First-principles data

DFT (r2SCAN) gives Eu₂LiO₆Ru in P2₁/c a largest magnetic moment from the spin density integrated over an atomic sphere of 5.99 Bohr magnetons and an energy difference E_non-AM − EAM between the most stable non-altermagnetic and altermagnetic orders of -1.7 meV per magnetic atom. r²SCAN+rVV10 gives Cu5PdCl12 in P-1 a VB1–VB2 splitting in the spin channel of the VBM of 0.00 eV.